Computed values

According to rev-vdW-DF2, NH₃(ads) on PF₃-precovered Ir(111) with a PF₃ areal density of 2.9 × 10^14 cm⁻² (1.03 nm² cell) has a sum of net atomic Bader charges over the adsorbate of 0.24 e, a change in work function due to adsorption of -0.60 eV and a harmonic ν_max of the adsorbate of 3428 cm^-1.